Relaxed structures from a DFT study of Si on Y's site next to Si on Y's site in Y2O3 (Ia-3)

They can include metastable forms and reference structures, such as a clean host or a free molecule. Learned potentials proposed many of the starting structures, and made any amorphous part.

A periodic cell (O96Si2Y62, charge +2), relaxed in HSE06:
160
Lattice="0 -10.5872 -10.5872 10.5872 0 10.5872 -10.5872 -10.5872 0" pbc="T T T"
O -1.559 -11.851 -9.431
O -4.115 -14.266 -9.334
O -6.57 -16.979 -8.972
Y -7.943 -18.546 -8.043
Y -4.951 -15.85 -7.95
Y -2.63 -13.226 -7.943
Y -0.304 -10.596 -7.931
O -6.132 -20.164 -6.933
O -6.567 -14.698 -6.899
O -4.02 -11.744 -6.901
O 1.395 -9.478 -6.883
O -4.179 -17.494 -6.571
O -1.151 -12.187 -6.566
O -8.962 -17.158 -6.473
O -3.683 -14.606 -6.453
O -1.555 -9.316 -6.452
Y -5.297 -13.222 -5.641
Y 0.06 -7.962 -5.643
Y -2.642 -16.213 -5.292
Y -7.937 -15.524 -5.302
Y -2.641 -10.929 -5.3
Y 2.78 -10.401 -5.337
Y -5.227 -18.53 -4.95
Y -0.002 -13.234 -4.948
O -6.87 -17.174 -4.186
O 1.627 -11.861 -4.178
O -3.69 -19.937 -4.116
O -1.595 -14.617 -4.128
O -3.692 -9.32 -4.132
O 1.221 -9.027 -4.062
O -1.172 -17.478 -4.014
O -6.459 -14.269 -4.01
O -4.136 -12.188 -4.015
O -1.159 -6.902 -4.038
O 4.047 -9.438 -3.817
O -4.039 -17.073 -3.707
O -9.32 -14.705 -3.683
O 1.318 -14.716 -3.685
O -1.262 -11.747 -3.693
Y -2.636 -13.23 -2.653
Y 2.638 -13.208 -2.654
Y 0.361 -10.581 -2.672
Y 5.616 -10.582 -2.654
Y 2.652 -7.948 -2.683
Y -2.64 -18.532 -2.625
Y -5.646 -15.874 -2.648
Y -0.34 -15.878 -2.634
Y -7.948 -13.215 -2.621
Y -4.956 -10.585 -2.645
Y -2.632 -7.965 -2.637
Y -0.322 -5.301 -2.643
O -1.295 -20.014 -1.592
O 1.262 -17.043 -1.593
O -4.043 -14.692 -1.566
O 4.017 -11.726 -1.629
O -1.268 -9.459 -1.588
O 1.282 -6.469 -1.62
O -6.545 -11.74 -1.483
O -9.423 -12.173 -1.259
O 1.164 -12.217 -1.298
O -4.13 -8.986 -1.252
O 6.427 -9.012 -1.287
O 4.139 -6.9 -1.301
O -1.149 -3.678 -1.287
O 3.697 -14.595 -1.227
O -1.174 -14.285 -1.249
O -3.677 -11.864 -1.164
O 6.89 -11.867 -1.244
O 1.609 -9.321 -1.18
O -1.583 -6.573 -1.161
O -1.618 -17.143 -1.145
O -6.875 -14.583 -1.126
Y 5.296 -13.238 -0.362
Y -0.005 -18.533 -0.341
Y -5.243 -13.218 -0.342
Y 0.003 -7.948 -0.339
Y 2.63 -16.204 -0.011
Y -2.663 -15.543 0.036
Y 2.633 -10.937 0.003
Y -7.927 -10.827 0.043
Y 7.945 -10.256 0.004
Y -2.68 -10.243 -0.015
Y 2.664 -5.642 0.003
Y -2.621 -4.956 0.013
Y 5.291 -7.957 0.341
Y -5.36 -7.899 0.307
Y -0.04 -13.229 0.362
Y 0.066 -2.636 0.368
O -7.126 -9.022 0.862
O 1.562 -14.601 1.148
O -1.685 -11.856 1.179
O 3.674 -9.335 1.164
O -3.683 -6.586 1.166
O 6.887 -6.566 1.176
O 1.689 -3.986 1.196
O 1.144 -17.474 1.285
O -4.223 -14.272 1.332
O 4.123 -12.204 1.252
O -1.249 -8.991 1.276
O 9.434 -8.987 1.285
O 1.15 -6.885 1.268
O 1.225 -11.736 1.595
O 6.568 -9.431 1.607
O 4.035 -6.513 1.558
O -1.235 -4.13 1.599
O -1.359 -14.672 1.676
O -6.109 -11.636 1.683
O -4.295 -9.524 1.651
O 1.377 -1.173 1.651
Y 2.635 -13.226 2.643
Y -2.788 -13.132 2.633
Y 4.94 -10.59 2.644
Si -5.236 -10.543 2.612
Y 2.636 -7.946 2.645
Y 0.378 -5.266 2.648
Y 0.324 -15.867 2.664
Y -0.389 -10.587 2.652
Y -2.67 -7.915 2.672
Y 7.946 -7.931 2.652
Y 5.53 -5.307 2.669
Y 2.766 -2.674 2.772
O -4.039 -11.353 3.418
O 3.761 -4.438 3.484
O 1.242 -9.435 3.68
O -1.302 -6.453 3.672
O 9.301 -6.428 3.718
O 1.147 -14.261 4.026
O -1.271 -12.21 4.018
O 4.133 -8.968 4.025
O 1.181 -3.615 4.027
O 3.678 -11.847 4.128
O -1.636 -9.319 4.146
O 6.457 -6.804 4.055
O 1.559 -6.57 4.153
O 6.34 -3.6 4.449
O 4.065 -1.8 4.649
Y -0.018 -7.945 4.957
Y -2.712 -10.914 5.241
Y 2.63 -10.237 5.292
Y 2.646 -4.99 5.254
Y 7.95 -5.666 5.36
Si 5.257 -2.698 5.365
Y -0.017 -13.224 5.629
Y 5.288 -7.944 5.643
O 8.973 -4.032 6.424
O 4.385 -3.669 6.421
O 6.228 -1.732 6.353
O 1.575 -11.852 6.456
O 3.704 -6.552 6.458
O 1.149 -8.98 6.558
O -1.364 -11.743 6.871
O 4.016 -9.436 6.907
O 6.59 -6.482 6.923
Y 0.315 -10.591 7.939
Y 2.631 -7.945 7.949
Y 4.989 -5.319 7.937
Y 7.959 -2.696 7.941
O 6.581 -4.149 8.985
O 4.133 -6.851 9.29
O 1.543 -9.34 9.383

A periodic cell (O96Si2Y62, charge +2), relaxed in DD-r2SCAN (26.7% exact exchange):
160
Lattice="0 -10.5661 -10.5661 10.5661 0 10.5661 -10.5661 -10.5661 0" pbc="T T T"
O -1.556 -11.828 -9.413
O -4.107 -14.238 -9.317
O -6.556 -16.946 -8.954
Y -7.923 -18.511 -8.022
Y -4.943 -15.818 -7.936
Y -2.624 -13.2 -7.928
Y -0.302 -10.576 -7.916
O -6.117 -20.126 -6.922
O -6.554 -14.669 -6.886
O -4.013 -11.721 -6.889
O 1.392 -9.46 -6.871
O -4.172 -17.46 -6.561
O -1.149 -12.164 -6.552
O -8.943 -17.124 -6.461
O -3.676 -14.577 -6.441
O -1.553 -9.299 -6.439
Y -5.287 -13.196 -5.628
Y 0.057 -7.946 -5.63
Y -2.639 -16.181 -5.282
Y -7.922 -15.495 -5.292
Y -2.636 -10.907 -5.29
Y 2.774 -10.386 -5.33
Y -5.222 -18.499 -4.948
Y -0.004 -13.21 -4.94
O -6.857 -17.142 -4.18
O 1.624 -11.84 -4.171
O -3.686 -19.898 -4.11
O -1.594 -14.589 -4.119
O -3.685 -9.302 -4.124
O 1.22 -9.012 -4.058
O -1.172 -17.445 -4.007
O -6.446 -14.241 -4.003
O -4.129 -12.164 -4.007
O -1.158 -6.887 -4.032
O 4.038 -9.422 -3.811
O -4.034 -17.041 -3.702
O -9.301 -14.675 -3.676
O 1.314 -14.689 -3.677
O -1.261 -11.725 -3.685
Y 2.635 -13.185 -2.652
Y 0.358 -10.562 -2.668
Y 5.603 -10.562 -2.652
Y 2.647 -7.935 -2.679
Y -2.638 -18.495 -2.621
Y -5.632 -15.843 -2.644
Y -0.339 -15.847 -2.628
Y -7.932 -13.188 -2.617
Y -2.634 -13.205 -2.646
Y -4.948 -10.564 -2.639
Y -2.626 -7.949 -2.634
Y -0.321 -5.291 -2.64
O -1.294 -19.975 -1.59
O 1.258 -17.01 -1.59
O -4.038 -14.663 -1.562
O 4.008 -11.705 -1.628
O -1.265 -9.441 -1.586
O 1.279 -6.458 -1.618
O -6.533 -11.716 -1.481
O 1.161 -12.195 -1.295
O -9.403 -12.147 -1.255
O 6.413 -8.996 -1.285
O 4.13 -6.887 -1.3
O -1.146 -3.669 -1.284
O 3.689 -14.568 -1.225
O -1.175 -14.257 -1.245
O -3.673 -11.84 -1.16
O 6.876 -11.843 -1.242
O 1.606 -9.304 -1.179
O -4.122 -8.967 -1.249
O -1.581 -6.56 -1.16
O -1.618 -17.109 -1.143
O -6.862 -14.553 -1.124
Y 5.285 -13.213 -0.36
Y -0.006 -18.496 -0.337
Y -5.238 -13.188 -0.334
Y 0.003 -7.934 -0.337
Y 2.624 -16.171 -0.01
Y -2.66 -15.513 0.035
Y 2.626 -10.915 0.001
Y -7.913 -10.804 0.042
Y -2.676 -10.224 -0.014
Y 7.928 -10.238 0.003
Y 2.657 -5.629 0.002
Y -2.615 -4.948 0.011
Y -5.347 -7.884 0.304
Y 5.279 -7.942 0.337
Y -0.042 -13.202 0.359
Y 0.066 -2.632 0.365
O -7.107 -9.007 0.864
O 1.558 -14.572 1.145
O 4.114 -12.181 1.248
O -1.685 -11.833 1.179
O 3.665 -9.317 1.16
O -3.676 -6.574 1.162
O 6.871 -6.553 1.174
O 1.69 -3.977 1.194
O 1.143 -17.441 1.283
O -4.217 -14.244 1.332
O -1.246 -8.974 1.272
O 9.414 -8.97 1.283
O 1.147 -6.87 1.265
O 1.222 -11.714 1.592
O 6.554 -9.413 1.603
O 4.025 -6.5 1.555
O -1.232 -4.121 1.596
O -1.359 -14.643 1.676
O -6.094 -11.611 1.683
O -4.288 -9.509 1.652
O 1.376 -1.172 1.651
Y 2.628 -13.2 2.637
Y -2.786 -13.11 2.634
Y -0.387 -10.568 2.647
Y 4.931 -10.569 2.638
Si -5.224 -10.522 2.607
Y 2.63 -7.929 2.64
Y 7.929 -7.917 2.648
Y 0.377 -5.254 2.645
Y 0.32 -15.836 2.657
Y -2.666 -7.903 2.665
Y 5.517 -5.299 2.663
Y 2.767 -2.662 2.765
O -4.038 -11.33 3.412
O 3.757 -4.426 3.48
O 1.238 -9.417 3.672
O -1.298 -6.441 3.663
O 9.281 -6.416 3.711
O 1.144 -14.233 4.018
O -1.271 -12.187 4.012
O 4.124 -8.95 4.016
O 6.444 -6.793 4.047
O 1.182 -3.607 4.019
O 3.669 -11.824 4.119
O -1.636 -9.302 4.136
O 1.557 -6.557 4.145
O 6.327 -3.593 4.446
O 4.066 -1.798 4.64
Y -0.02 -7.93 4.948
Y -2.709 -10.893 5.231
Y 2.641 -4.98 5.245
Y 2.624 -10.218 5.281
Y 7.928 -5.647 5.345
Si 5.249 -2.694 5.356
Y -0.017 -13.197 5.615
Y 5.277 -7.929 5.63
O 6.215 -1.734 6.339
O 1.572 -11.828 6.443
O 3.696 -6.538 6.446
O 8.954 -4.022 6.41
O 4.378 -3.658 6.405
O 1.145 -8.962 6.545
O -1.362 -11.718 6.858
O 4.008 -9.417 6.894
O 6.576 -6.468 6.907
Y 0.311 -10.569 7.923
Y 2.625 -7.93 7.933
Y 4.979 -5.309 7.921
Y 7.94 -2.689 7.923
O 6.567 -4.141 8.965
O 4.124 -6.839 9.272
O 1.54 -9.321 9.366

A periodic cell (O96Si2Y62, charge +2), relaxed in r2SCAN:
160
Lattice="0 -10.6089 -10.6089 10.6089 0 10.6089 -10.6089 -10.6089 0" pbc="T T T"
O -1.562 -11.878 -9.453
O -4.125 -14.294 -9.353
O -6.584 -17.011 -8.991
Y -7.955 -18.585 -8.053
Y -4.963 -15.882 -7.968
Y -2.635 -13.253 -7.96
Y -0.301 -10.618 -7.948
O -6.14 -20.206 -6.947
O -6.582 -14.731 -6.914
O -4.027 -11.766 -6.917
O 1.399 -9.499 -6.898
O -4.191 -17.53 -6.59
O -1.152 -12.213 -6.581
O -8.981 -17.194 -6.485
O -3.691 -14.633 -6.465
O -1.559 -9.335 -6.463
Y -5.308 -13.25 -5.65
Y 0.057 -7.978 -5.652
Y 2.787 -10.43 -5.354
Y -2.651 -16.245 -5.304
Y -7.954 -15.559 -5.313
Y -2.647 -10.949 -5.311
Y -5.244 -18.573 -4.971
Y -0.004 -13.263 -4.96
O -6.885 -17.213 -4.199
O 1.63 -11.889 -4.19
O -3.7 -19.976 -4.129
O -1.602 -14.647 -4.138
O -3.7 -9.338 -4.143
O 1.221 -9.047 -4.071
O -1.175 -17.515 -4.021
O -6.47 -14.298 -4.018
O -4.148 -12.213 -4.022
O -1.162 -6.914 -4.048
O 4.051 -9.464 -3.826
O -4.049 -17.109 -3.717
O 1.32 -14.751 -3.691
O -9.336 -14.736 -3.691
O -1.268 -11.771 -3.7
Y -5.654 -15.908 -2.654
Y -2.645 -13.258 -2.657
Y 2.644 -13.238 -2.662
Y 0.358 -10.604 -2.679
Y 5.625 -10.605 -2.662
Y 2.657 -7.967 -2.69
Y -0.321 -5.312 -2.651
Y -2.649 -18.57 -2.631
Y -0.34 -15.912 -2.639
Y -7.963 -13.241 -2.627
Y -4.97 -10.607 -2.649
Y -2.637 -7.981 -2.645
O -1.301 -20.057 -1.596
O 1.265 -17.078 -1.596
O -4.053 -14.724 -1.568
O 4.022 -11.75 -1.634
O -1.273 -9.481 -1.593
O 1.285 -6.482 -1.625
O -6.561 -11.761 -1.487
O -1.177 -14.315 -1.253
O -9.444 -12.197 -1.263
O 1.163 -12.245 -1.303
O -4.141 -9.003 -1.257
O 6.436 -9.032 -1.293
O 4.149 -6.915 -1.307
O -1.149 -3.684 -1.291
O 3.704 -14.625 -1.227
O -3.687 -11.89 -1.163
O 6.904 -11.892 -1.245
O 1.612 -9.34 -1.182
O -1.587 -6.588 -1.163
O -1.625 -17.18 -1.145
O -6.89 -14.611 -1.127
Y 5.307 -13.266 -0.361
Y -0.006 -18.572 -0.337
Y -5.26 -13.242 -0.332
Y 0.003 -7.966 -0.338
Y 2.635 -16.236 -0.01
Y -2.671 -15.577 0.036
Y 2.637 -10.958 0.001
Y -7.943 -10.849 0.044
Y -2.687 -10.266 -0.014
Y 7.96 -10.281 0.004
Y 2.668 -5.651 0.002
Y -2.625 -4.969 0.011
Y 5.3 -7.974 0.338
Y -5.367 -7.915 0.304
Y -0.042 -13.256 0.359
Y 0.066 -2.642 0.365
O -7.136 -9.042 0.867
O 1.564 -14.63 1.147
O -1.692 -11.884 1.182
O 3.679 -9.352 1.163
O -3.689 -6.601 1.164
O 6.899 -6.583 1.176
O 1.696 -3.992 1.199
O 1.147 -17.513 1.29
O -4.235 -14.302 1.34
O 4.132 -12.23 1.256
O -1.248 -9.011 1.279
O 9.454 -9.006 1.29
O 1.149 -6.898 1.272
O 1.229 -11.759 1.598
O 6.582 -9.453 1.609
O 4.04 -6.524 1.561
O -1.239 -4.14 1.602
O -1.364 -14.705 1.681
O -6.119 -11.659 1.685
O -4.3 -9.545 1.656
O 1.381 -1.175 1.656
Y 2.639 -13.254 2.648
Y -2.793 -13.165 2.644
Si -5.243 -10.566 2.617
Y 4.952 -10.612 2.649
Y 0.321 -15.901 2.668
Y -0.388 -10.611 2.658
Y 2.64 -7.961 2.65
Y -2.676 -7.933 2.675
Y 7.96 -7.949 2.659
Y 0.377 -5.276 2.655
Y 5.541 -5.319 2.675
Y 2.777 -2.674 2.776
O -4.05 -11.382 3.427
O 3.769 -4.447 3.493
O 1.245 -9.456 3.687
O -1.306 -6.464 3.678
O 9.316 -6.439 3.725
O 1.146 -14.29 4.032
O -1.271 -12.236 4.026
O 4.142 -8.986 4.03
O 1.184 -3.62 4.033
O 3.684 -11.874 4.137
O 6.467 -6.822 4.061
O -1.642 -9.337 4.155
O 1.562 -6.585 4.164
O 6.355 -3.616 4.465
O 4.081 -1.804 4.657
Y -0.02 -7.962 4.97
Y -2.719 -10.936 5.253
Y 2.635 -10.26 5.302
Y 2.65 -5.002 5.268
Y 7.959 -5.666 5.365
Si 5.27 -2.706 5.38
Y -0.016 -13.25 5.638
Y 5.298 -7.961 5.652
O 8.991 -4.035 6.434
O 4.392 -3.675 6.436
O 6.243 -1.739 6.369
O 1.58 -11.878 6.468
O 3.71 -6.568 6.47
O 1.148 -8.998 6.574
O -1.369 -11.762 6.886
O 4.022 -9.458 6.922
O 6.604 -6.491 6.935
Y 0.313 -10.613 7.956
Y 2.635 -7.963 7.966
Y 5 -5.33 7.953
Y 7.974 -2.699 7.956
O 6.596 -4.16 9.002
O 4.142 -6.867 9.308
O 1.547 -9.358 9.407
